formula & symmetry & case & theory & result \\
\hline
LaV$_{3}$O$_{9}$(0 1 0) surface & P2$_{1}$/m & O termination above V & r²SCAN & surface relaxation Δz of the outer O atoms (relative to the slab center, outward positive) -0.29 Å \\
zinc-blende aluminum phosphide(1 1 0) surface & F$\bar{4}$3m & AlP termination above AlP & r²SCAN & surface relaxation Δz of the outer Al atoms (relative to the slab center, outward positive) -0.44 Å; surface relaxation Δz of the outer P atoms (relative to the slab center, outward positive) 0.16 Å \\
CoPd$_{8}$(1 1 0) surface & I4/mmm & 3 Pd termination above CoPd$_{2}$ & r²SCAN & surface relaxation Δz of the outer Pd atoms (relative to the slab center, outward positive) -0.04 Å \\
spinel zinc indate(1 1 0) surface & Fd$\bar{3}$m & a half layer of InO$_{2}$ termination above ZnInO$_{2}$ & r²SCAN & surface relaxation Δz of the outer O atoms (relative to the slab center, outward positive) -0.03 Å; surface relaxation Δz of the outer In atoms (relative to the slab center, outward positive) -0.15 Å \\
Zn$_{4}$Se$_{3}$S(11$\bar{2}$0) surface & R3m & Zn$_{4}$Se$_{3}$S termination above Zn$_{4}$Se$_{3}$S & r²SCAN & surface relaxation Δz of the outer S atoms (relative to the slab center, outward positive) -0.11 Å; surface relaxation Δz of the outer Se atoms (relative to the slab center, outward positive) 0.23 Å \\
BaSb$_{2}$B$_{4}$O$_{12}$(1 0 $\bar{1}$) surface & C2/c & a half layer of O termination above a half layer of O, B, a half layer of O, O, O, a half layer of O and B & r²SCAN & surface relaxation Δz of the outer O atoms (relative to the slab center, outward positive) -1.68 Å \\
scheelite-type hafnium germanate(0 0 1) surface & - & 2 O termination above HfGe & r²SCAN & surface relaxation Δz of the outer O atoms (relative to the slab center, outward positive) 0.02 Å \\
SrGa$_{2}$As$_{2}$(2 1 0) surface & P2/m & Ga termination above 2 Ga & r²SCAN & surface relaxation Δz of the outer Ga atoms (relative to the slab center, outward positive) -0.63 Å \\
Y$_{2}$BiSb(0001) surface & R$\bar{3}$m & a half layer of Bi termination above Y & r2SCAN+rVV10 & surface relaxation Δz of the outer Bi atoms (relative to the slab center, outward positive) 0.05 Å \\
LaMgAg(10$\bar{1}$0) surface & P$\bar{6}$2m & La termination above Ag & r²SCAN & surface relaxation Δz of the outer La atoms (relative to the slab center, outward positive) -0.19 Å \\
Rh3ZnIn3 & R-3m & (01-12) surface, ending in half a plane of Rh2In2 over RhZnIn & r²SCAN & surface relaxation Δz of the outer Rh atoms (relative to the slab center, outward positive) -0.34 Å; surface relaxation Δz of the outer In atoms (relative to the slab center, outward positive) 0.18 Å \\
BaIr2P2 & I4/mmm & (103) surface, ending in Ir over P & r²SCAN & surface relaxation Δz of the outer Ir atoms (relative to the slab center, outward positive) -0.41 Å \\